Computed values

According to transition-state theory on optB88-vdW//r²SCAN+rVV10, the reaction O-H* + AlMe3 → O-AlMe2* + CH4 (AlMe3 = trimethylaluminium) at a full inhibitor layer of bis(dimethylamino)dimethylsilane (bound by SiMe2(NMe2)2 + H* → SiC4H12N* + C2H7N; 2.1 per nm²), less one molecule per cell, on amorphous SiO$_{2}$ film surface with an areal OH density of 4.1/nm² (supercell area 1.45 nm², p$_{gas}$ = 10 Pa) (remark: not checked against measurements; one patch of a glass that a learned potential made; the reference layer relaxed to a lower form; the slab has a lower form; with estimated vibrations) has a log10 of the net rate per site in s⁻¹ at 150 °C, for this reaction in the absence of competing ones of 4.3, a log10 of the net rate per site in s⁻¹ at 250 °C, for this reaction in the absence of competing ones of 4.0 and a log10 of the net rate per site in s⁻¹ at 350 °C, for this reaction in the absence of competing ones of 3.4.